DFT results

According to RPBE//r2SCAN+rVV10, the removal of one surface atom as Cu(g) on I/Cu(100) with 1.0 I atoms nm⁻² adsorbed on the originally clean surface (1.01 nm² surface cell) (remark: not checked against measurements; an upper bound) has a removal energy at the easiest site found, with any ligands taken from the surface of 3.35 eV.